DFT results

Compound  Case  Functional  Remark  Result
oxygen-vacancy–nitrogen complex near the interface of an amorphous HfO2 film on amorphous InGaZn4O7  in the amorphous HfO2, 0.2 Å away from interface 1  TASK  one site in one model; includes a wider rearrangement of the stack; the same calculation in HSE06 missed its lab check  defect level (+2/-1) above E_V of a-InGaZn4O7 1.08 eV
substitutional Hf on an Zn site with added H near the amorphous Al2O3/amorphous InGaZn4O7 interface  in the amorphous InGaZn4O7, 2.3 Å away from interface 1  HSE06  one site in one model; a metastable level; the glass itself may hold the carrier; this method missed its lab check  defect level (+2/+1) above E_V of a-InGaZn4O7 1.87 eV